Simulation summary

Ag$_{15}$BCd$_8$Ge$_7$HgSe$_{32}$ (P1, no. 1); HSEsol; formation energy from the elements: -0.35 eV per atom
Re2B2C (P63/mmc); r²SCAN; formation energy from the elements: -0.24 eV per atom
IrPd$_4$Cu$_9$Ga$_2$ intermetallic (Cmmm, no. 65); r²SCAN; formation energy from the elements: -0.18 eV per atom
Cs2Ni2Cu4P5 (I4/mmm); GGA-PBEsol; formation energy from the elements: -0.32 eV per atom